Calculated properties

According to CCSD(T)//ωB97X-D3(BJ), the vapor-phase conversion of RhCl₃ to Rh(CH₃C(O)O)Cl₂ by protonolysis with CH₃C(O)OH (byproduct HCl) (remark: the same calculation in ωB97M-V missed its lab check on transition metals' reaction enthalpies; a ground state's spin is unsure; a large T1 diagnostic) has a reaction enthalpy at 298 K of -34.7 kJ/mol.

At the r²SCAN level, Re hopping between interstitial positions in MoC (molybdenum monocarbide) [P6̄m2] shows a Bader charge of Re (at the transition state) of 0.15 e, a magnetic moment of Re (at the transition state) of 0 μB, a relaxation volume (at the transition state) of 24.8 Å³, a shortest Re-C distance (at the transition state) of 1.95 Å and a shortest Re-Mo distance (at the transition state) of 2.38 Å.

According to RPBE on r2SCAN geometries, vacancy-assisted Ir migration in TiN (titanium nitride) [Fm3̄m] (N sublattice, paired with V_N, rich limits at the elemental references or the onset of spontaneous vacancy formation, other compounds not considered) (remark: the same calculation in r2SCAN missed its lab check; diffusion in real samples may be far faster) has an activation energy of diffusion with equilibrium vacancies (Ti-rich) of 2.75 eV and an activation energy of diffusion with equilibrium vacancies (N-rich) of 4.51 eV.

At the rev-vdW-DF2 level, AbA BcB-stacked Janus bilayer MoSSe (Se-Mo-S/S-Mo-Se) (ε_biaxial = -4%, registry given bottom first, anions in caps) (remark: not checked against measurements) shows an electrostatic potential step (vacuum above minus below) of -63.4 mV, an interlayer shear mode of rigid layers of 19.5 cm-1, an interlayer breathing mode of rigid layers of 32.4 cm-1, a splitting of the top two valence bands at K of 64 meV and a mean electrostatic potential at the upper layer's atoms minus the lower's of -60.9 mV.

According to transition-state theory on r2SCAN+rVV10, the reaction Al(CH3)2* + H* → AlCH3* + CH4(g) (elimination from an adsorbed fragment; the group's CH3 leaves with the other site's H) at two bonded surface atoms (In-H and N-Al(CH3)2) on otherwise unpassivated InN(101̄0) surface (1.61 nm² surface cell) (remark: not checked against measurements; the surface rearranged as it relaxed) has a log10 of the rate constant of crossing the barrier in s⁻¹ (from the start of the path, 400 °C) of 2.2, a log10 of the rate constant of crossing the barrier in s⁻¹ (from the start of the path, 550 °C) of 4.2 and a log10 of the rate constant of crossing the barrier in s⁻¹ (from the start of the path, 700 °C) of 5.7.

At the rev-vdW-DF2 level, Zr(C₂H₅)Cl₃/D0_23-ZrAl₃(110) (Al-terminated) (remark: this method missed its lab check) shows a formation energy (against Zr(s), CH4(g), HCl(g) and H2(g)) of -5.13 eV.

At the PBE0-D3(BJ)//ωB97X-D3(BJ) level, the gas-phase dissociative ionization e⁻ + BMe2(tBu) → BMe(tBu)⁺ + CH3 + 2 e⁻ (remark: not checked against measurements) shows a thermochemical threshold energy at 0 K of 10.07 eV.

At the r2SCAN+rVV10 level, perovskite CaTiO₃ with 2 Ca replaced by Ba and 2 Ti by Zr in a supercell of 8 formula units (one SQS, cell shape and volume relaxed to zero stress, space group Cc) (remark: not checked against measurements) shows a share of O in the valence band edge of 0.96, a share of Ti in the conduction band edge of 0.84, a share of Zr in the conduction band edge of 0.07 and a share of O in the conduction band edge of 0.06.

According to r2SCAN+rVV10, polar o-ZrO₂ co-doped on the cation sublattice with Sr (6.25%) and Ta (12.5%) (at zero stress, single quasirandom Zr₂₆Ta₄Sr₂O₆₄ supercell without domain walls, tensor axes: 1 long axis, 3 along P (P = 0 in fluorite)) (remark: not checked against measurements) has a piezoelectric constant e33 of -1.40 C/m², a piezoelectric constant e31 of -2.14 C/m², a piezoelectric constant e32 of -2.16 C/m², a piezoelectric constant e15 of -0.17 C/m² and a piezoelectric constant e24 of 0.96 C/m².

At the HSE level, an O atom (bonded to 1 H at 0.98 Å and 3 In at 2.27 to 2.30 Å; bonded to the added H; 2.8 Å into the bixbyite In2O3 from the interface) at Hf on In's site with added H (charge +2; 3.6 Å into the bixbyite In2O3 from the interface) in a stack of Al₂O₃ (amorphous) on In₂O₃(001) (bixbyite) (remark: one small model of the interface) shows an intrinsic-atomic-orbital (IAO) charge of O (ground state) of -0.74 e.

At the r²SCAN level, the Ni-C pair (Ni on Mo's site and interstitial C) in Mo [Im-3m] (108-site supercell, 1.96 Å apart, sharing 4 host neighbours, C beside 4 Mo) shows a shortest C-Mo distance of 1.94 Å.

According to r2SCAN+rVV10, the reaction As (adatom) + Sb (top layer) → As (top layer) + Sb (adatom) (incorporation of an adatom) on clean GaSb(110) surface (1.58 nm² surface cell) (remark: not checked against measurements; includes a rearrangement of the surface) has an incorporation energy (negative if favourable) of -0.27 eV.

According to r2SCAN+rVV10 with PBEsol's Born charges and ε∞, TiO₂ (anatase, 12 f.u.) with Ti partially replaced by 2 Zn and 4 Sb (lowest arrangement found, stress-free, space group Cc, the ideal anatase cell's axes a ≤ b, single domain at 0 K and fixed strain) (remark: this method missed its lab check) has a permittivity between fields of ±1 MV/cm (along b) of 32.0, a polarization induced by 1 MV/cm (along b, in the stiffer sense) of 2.74 μC/cm², an energy density stored at 1 MV/cm (along b, in the stiffer sense) of 1.36 J/cm³, a polarization induced by 1 MV/cm (along b, in the softer sense) of 2.76 μC/cm² and an energy density stored at 1 MV/cm (along b, in the softer sense) of 1.37 J/cm³.

According to HSE06 on r2SCAN+rVV10 geometries, Ce-doped monoclinic HfO₂ (P21/c) with 6.25% of cation sites substituted (lattice-matched to the polar phase's (001) plane under +3% biaxial strain, own minimum-energy orientation, cation disorder from a single Hf₃₀Ce₂O₆₄ SQS) (remark: not checked against measurements) has a highest filled level relative to the polar Pca21 film's (aligned at the anions) of 0.04 eV and a lowest empty level relative to the polar Pca21 film's (aligned at the anions) of 0.28 eV.

According to CCSD(T)//ωB97X-D3(BJ), the gas-phase dissociative electron attachment e⁻ + MoCpMe2 → MoCpMe + CH3⁻ (remark: not checked against measurements; a ground state's spin is unsure) has a thermochemical threshold energy at 0 K of 2.24 eV.

At the r²SCAN level, the 12 Ga atoms in gallium zinc oxide (amorphous, 1 Ga per 5 Zn) (quenched structure 6, no defects) (remark: such values missed their lab check; a learned potential made the glass) shows a mean size of the quadrupole coupling C_Q of ⁷¹Ga (over all) of 13.6 MHz, a mean size of the quadrupole coupling C_Q of ⁷¹Ga (over the 8 bonded to 4 O) of 13.4 MHz and a mean size of the quadrupole coupling C_Q of ⁷¹Ga (over the 4 bonded to 5 O) of 14.0 MHz.

According to HSE06 on r2SCAN geometries, an O atom (bonded to 4 In; 3.91 Å from the defect) at interstitial H (charge -1; as a hydroxyl; nearest metals Zn at 2.5 Å, Zn at 2.6 Å, In at 2.7 Å, In at 2.7 Å and In at 2.8 Å) in indium zinc oxide (amorphous, 5 In per 1 Zn) (remark: such values missed their lab check; a learned potential made the glass; it may ionize in a larger cell; metals trap two of the electrons, and in HSE06 such forms are almost never as stable as charge +1) has a quadrupole coupling C_Q of ¹⁷O of 2.69 MHz.

According to a mean-field microkinetic model on r2SCAN+rVV10//rev-vdW-DF2 (worse than guessing on published processes), three-step thermal ALD of Ir on Ir(211) ([Ir(cod)(EtCp)] → O₂ → H₂) (doses: 10 Pa for 2 s then 100 Pa for 10 s then 100 Pa for 10 s, with 5 s purges, cod: 1,5-cyclooctadiene) (remark: this model missed its lab check; every site acts as a step edge in the model; the precursor already loosens a ligand as it lands; the model has no sink for the precursor's carbon, so any that stays limits growth; no sign that the precursor is stable) has a highest temperature of the ALD window (scanned from 50 to 400 °C) of 400 °C.

At the r2SCAN on HSE06 geometries level, S substituting for As complexed with a H interstitial in GaAs (gallium arsenide) (charge +1, spin 1/2, about C3v symmetry, nucleus: Ga with 4 As at 2.44 to 2.45 Å, 5.86 Å from the atom with the most spin, mean of 3 alike) (remark: this charge is never the stable one; the isotropic part lacks core polarization; in a test radical the isotropic part was over 25% off the all-electron value) shows an isotropic ⁶⁹Ga hyperfine coupling a of 21.4 MHz and an axial ⁶⁹Ga hyperfine coupling b (A∥ = a + 2b) of 1.46 MHz.

According to r²SCAN, a Ga atom (with a share of the trapped electrons; neighbours O at 1.84, 1.87 and 1.88 Å; nearest metal In at 2.64 Å; 1.71 Å from the defect) at an O vacancy with one H 2.3 Å away (charge -1; as H on metal; the missing O was bonded to 1 In and 2 Ga; the metals nearest to the vacant site are Ga at 1.7 Å, In at 1.7 Å, Ga at 2.2 Å, Zn at 3.2 Å and In at 3.2 Å) in amorphous In-Ga-Zn-O (In:Ga:Zn = 2:1:1) (remark: such values missed their lab check; a learned potential made the glass; it may ionize in a larger cell; metals trap two of the electrons, and in HSE06 such forms are almost never as stable as charge +1) has a quadrupole coupling C_Q of ⁷¹Ga of 17.9 MHz and a field-gradient asymmetry η of 0.50.

At the PBEsol on HSE06 geometries level, Si substituting for Ga complexed with a vacancy on the Ga sublattice in GaP (gallium phosphide) (Q = +1, S = 3/2, point group ~Cs) (remark: the ground state is unsure; not a gapped ground state in this method) shows a net spin on all the Ga atoms of 0.33 electrons, a net spin on all the P atoms of 2.66 electrons and a net spin on all the Si atoms of 0.02 electrons.

According to HSE06 ΔSCF on r2SCAN geometries, a Zn atom (neighbours O at 2.00, 2.02 and 2.08 Å; H at 1.67 Å; nearest metal Zn at 2.58 Å; 1.67 Å from the defect) at an O vacancy holding one H (charge -1; as H on metal; the missing O was bonded to 4 Zn; nearest metals Zn at 1.7 Å, Zn at 1.8 Å, Zn at 1.9 Å, Zn at 2.1 Å and Zn at 3.2 Å) in indium zinc oxide (amorphous, 1 In per 5 Zn) (remark: not checked against measurements; a learned potential made the glass; it may ionize in a larger cell; metals trap two of the electrons, and in HSE06 such forms are almost never as stable as charge +1; without the cell's charged background, about 0.2 eV higher per unit of positive charge) has a core-level Zn 2p binding-energy shift (relative to its element's mean in the defect-free film) of -0.13 eV.

At the BEEF-vdW on rescaled rev-vdW-DF2 geometries level, outward F diffusion at NiSi(111) (Ni/Si termination) (axes b < a < c, the most weakly bound atom of an adsorbed layer of 5.2 F atoms/nm² (4 per cell), with the others left on the surface, from its most stable site 2.15 to 4.3 Å deep to that up to 2.15 Å deep) (remark: not checked against measurements) shows an overall barrier (without zero-point energy) of 0.84 eV.

According to RPBE//r2SCAN+rVV10, the reaction Mg-O-H* + Ti(OMe)4 → Mg-O-Ti(OMe)3* + MeOH (next cycle's ligand exchange; following O-H* + MgCp2 → O-Mg(C5H5)* + CpH and then O-Mg(C5H5)* + H2O → O-Mg(OH)* + CpH; the grafted Mg is bonded to two O and one OH of the surface) on α-cristobalite SiO₂(101) slab with 4.9 single Si–OH groups per square nanometer of surface (1.63 nm² supercell) (remark: not checked against measurements; the starting surface has a lower form) has an adsorption energy before reaction (negative if bound) of -0.79 eV, a reaction energy (from the separated reactants to the separated products) of -0.43 eV, a reaction energy (from the separated reactants to the adsorbed products, before desorption) of -0.48 eV and a desorption energy of the gaseous product of 0.05 eV.